TaNb6WC4 (space group P3m1), +0.5% biaxial strain in the (0001) plane; PBEsol; density of states within about 0.4 eV of the Fermi level 0.453 states/eV per atom; energy relative to the unstrained cell 1.183 meV/atom; mean in-plane stress, positive in tension 2.577 GPa
Rh3Ni (space group P63/mmc), at 8 GPa; MS0; density of states within about 0.2 eV of the Fermi level 0.985 states/eV per atom; spin polarisation near the Fermi level -32.71 %; largest spin moment on one atom 1.042 μB
TaRu7 (space group Fm-3m); PBEsol; formation energy -0.02 eV per atom
Ta2CrGe3C6 (space group P3m1), on the lattice of Ta2TiGe3C6; MACE-MPA-0 (machine-learned potential); bulk modulus 144 GPa
Ti3Ni4Ge2Si2 (space group Immm), +2% biaxial strain in the (001) plane; WC; density of states within about 0.4 eV of the Fermi level 0.568 states/eV per atom
tin hafnium rhenium sulfide SnHfReS6 (space group P3m1); TPSS; magnetic moment 0.10 μB per atom
RuCo6 intermetallic (space group C2/m), +0.5% (100) biaxial strain; PBEsol; longest distance from Co to its first shell of neighbours 2.541 Å; strain normal to the (100) plane -0.430 %
ordered Cu3Si0.5Ge0.5 (space group Pmm2), -2% [100] uniaxial strain; rSCAN; density of states within about 0.2 eV of the Fermi level 0.264 states/eV per atom
ordered Mg0.5Cd0.5MnTe2 (space group R3m); HSE06 (remark: not the ground state); magnetic moment 1.25 μB per atom
Ti2Pd7 intermetallic (space group C2/m), using the Ti2Ni7 cell parameters; v2-sregTM; density of states within about 0.2 eV of the Fermi level 0.679 states/eV per atom
CsSiH (space group P21/m); PBEsol; volume 25.5 Å³ per atom
Y2W intermetallic (space group I4/mmm), 2 GPa; HSE03; density of states within about 0.2 eV of the Fermi level 1.340 states/eV per atom; mean Fermi velocity 3.541 10⁵ m/s
Ta6W5Nb intermetallic (space group Immm), -1% (001) biaxial strain; HISS; volume 16.8 Å³ per atom
magnesium orthosilicate (Mg2SiO4) (space group P-3m1); SCAN (remark: doubtful: it includes the strain energy of another functional's geometry); formation energy -3.10 eV per atom; vs expt.: Mg2SiO4 (forsterite, Pnma): formation enthalpy = -519.8 kcal/mol
LiBSe2 (space group I-42d), -0.5% uniaxial strain along [001]; r2SCAN; onset of strong absorption (10 per μm) 4.175 eV; reflectance at 589 nm 19.88 %; refractive index at 589 nm 2.609; extinction coefficient at 589 nm 0.000; refractive index at 193 nm 2.576; extinction coefficient at 193 nm 2.472
BaIn2 (space group Imma); r2SCAN; bulk modulus 35 GPa